Simulation summary

[r2SCAN+rVV10 with PBEsol's Born charges and ε∞] periodic (100) heterostructure of rutile-structured TiO2 and GeO2, repeated bilayer of 3 and 3 cation planes, free of stress, P2/m structure, ideal rutile basis, constant-strain monodomain values at 0 K (remark: this method missed its lab check; undoped rutile TiO2 comes out much too soft): smallest principal value of the zero-frequency dielectric tensor = 25.7, middle eigenvalue of ε_static = 41.6, largest principal component of the total (electronic + ionic) static dielectric tensor = 113
[r2SCAN+rVV10 with PBEsol's Born charges and ε∞] TiO2 (anatase, 8 f.u.) with Ti partially replaced by 2 Y and 1 W, lowest-energy configuration found, relaxed to zero stress, space group P1, parent anatase axes with a ≤ b, single domain at 0 K and constant strain (remark: this method missed its lab check; the anatase cell is partly reconstructed; functionals disagree over twofold along one direction): smallest principal value of the zero-frequency dielectric tensor = 15.9, middle eigenvalue of ε_static = 30.9, largest principal component of the total (electronic + ionic) static dielectric tensor = 39.3
[r2SCAN+rVV10 with PBEsol's Born charges and ε∞] perovskite-type SrTiO3 in which calcium replaces 4 of the strontium atoms in 8 formula units, one quasi-random cell, (111) film at 0% biaxial strain, space group P1, pseudocubic axes a ≤ b ≤ c, single domain at 0 K and fixed strain (remark: this method missed its lab check; the perovskite cell's tilts and polarity may come from its cation order; a very soft mode makes the permittivity uncertain normal to the film; the cell is polar, so this may be a frozen ferroelectric's response; omits the quantum motion that keeps real SrTiO3 non-polar): smallest principal value of the zero-frequency dielectric tensor = 42.8, middle eigenvalue of ε_static = 161, largest principal component of the total (electronic + ionic) static dielectric tensor = 510
[PBEsol] rutile TiO2 with 1 Ti replaced by Sr and 1 oxygen vacancy in a supercell of 16 formula units, clamped single-domain crystal at 0 K, lowest-energy atomic arrangement found, optimized at zero stress, space group Cm, referred to ideal rutile axes a ≤ b (remark: the same calculation in r2SCAN+rVV10 missed its lab check; the rutile cell is partly reconstructed; the rutile cell can't hold a distortion that may lower it; the cell is polar, so this may be a frozen ferroelectric's response; undoped rutile TiO2 comes out much too soft): smallest principal value of the zero-frequency dielectric tensor = 52.3, middle eigenvalue of ε_static = 145, largest principal component of the total (electronic + ionic) static dielectric tensor = 194
[r2SCAN+rVV10 with PBEsol's Born charges and ε∞] rutile TiO2, (111) film at -1% biaxial strain, space group C2/m, the ideal rutile cell's axes a ≤ b, single domain at 0 K and fixed strain (remark: this method missed its lab check; functionals disagree over twofold along one direction; undoped rutile TiO2 comes out much too soft): smallest principal value of the zero-frequency dielectric tensor = 149, middle eigenvalue of ε_static = 221, largest principal component of the total (electronic + ionic) static dielectric tensor = 382
[LDA] perovskite-type LaInO3, space group Pnma, unstressed, pseudo-cubic axes ordered a ≤ b ≤ c, fixed-strain monodomain response at 0 K: smallest principal value of the zero-frequency dielectric tensor = 21.6, middle eigenvalue of ε_static = 23.8, largest principal component of the total (electronic + ionic) static dielectric tensor = 28.6
[PBEsol] anatase TiO2/ZrO2 (001) superlattice, 1 and 1 cation planes in turn, stress-free, space group C2, the ideal anatase cell's axes a ≤ b, single domain at 0 K and fixed strain (remark: the same calculation in r2SCAN+rVV10 missed its lab check; the cell is polar, so this may be a frozen ferroelectric's response): smallest principal value of the zero-frequency dielectric tensor = 14.8, middle eigenvalue of ε_static = 22.9, largest principal component of the total (electronic + ionic) static dielectric tensor = 71.5
[LDA] perovskite SrTiO3 supercell of 8 formula units with 1 Ti replaced by W and 1 Sr removed, lowest arrangement found, stress-free, space group R3, pseudocubic axes a ≤ b ≤ c, single domain at 0 K and fixed strain (remark: the same calculation in r2SCAN+rVV10 missed its lab check; the cell is polar, so this may be a frozen ferroelectric's response; omits the quantum motion that keeps real SrTiO3 non-polar): smallest principal value of the zero-frequency dielectric tensor = 96.0, middle eigenvalue of ε_static = 123, largest principal component of the total (electronic + ionic) static dielectric tensor = 123
[LDA] rs-MgO (16-f.u. supercell, 6 Mg replaced with Be), monodomain at 0 K and constant strain, one unstressed quasi-random configuration, SG P1, pseudocubic lattice parameters a ≤ b ≤ c (remark: the same calculation in r2SCAN+rVV10 missed its lab check; the rock-salt cell is probably only metastable; the rock-salt cell is far from its ideal form; r2SCAN+rVV10 misses the rise in permittivity seen in real (Be,Mg)O films): smallest principal value of the zero-frequency dielectric tensor = 9.04, middle eigenvalue of ε_static = 9.85, largest principal component of the total (electronic + ionic) static dielectric tensor = 14.2
[PBEsol] TiO2 (anatase, 8 f.u.) with Y on 2 of the Ti sites and Cl on 2 of the O sites, lowest-energy configuration in the search, zero-stress geometry, symmetry P-1, a ≤ b along the parent anatase axes, single-domain crystal at constant strain, 0 K (remark: the same calculation in r2SCAN+rVV10 missed its lab check; functionals give different forms of the anatase cell): smallest principal value of the zero-frequency dielectric tensor = 15.6, middle eigenvalue of ε_static = 28.3, largest principal component of the total (electronic + ionic) static dielectric tensor = 62.2
[r2SCAN+rVV10 with PBEsol's Born charges and ε∞] perovskite-type CaTiO3 in which hafnium replaces 6 of the titanium atoms in 8 formula units, monodomain at 0 K and constant strain, one unstressed quasi-random configuration, SG P1, pseudocubic lattice parameters a ≤ b ≤ c (remark: this method missed its lab check; the cell is polar, so this may be a frozen ferroelectric's response; r2SCAN+rVV10 overestimates undoped CaTiO3's permittivity): smallest principal value of the zero-frequency dielectric tensor = 24.3, middle eigenvalue of ε_static = 33.5, largest principal component of the total (electronic + ionic) static dielectric tensor = 48.2
[PBEsol] perovskite-type AgTaO3, monodomain R-3c crystal, stress-free lattice, a ≤ b ≤ c in the pseudocubic frame, fixed-strain values at 0 K (remark: the same calculation in r2SCAN+rVV10 missed its lab check; the soft mode is very sensitive to the pseudopotentials): smallest principal value of the zero-frequency dielectric tensor = 267, middle eigenvalue of ε_static = 293, largest principal component of the total (electronic + ionic) static dielectric tensor = 487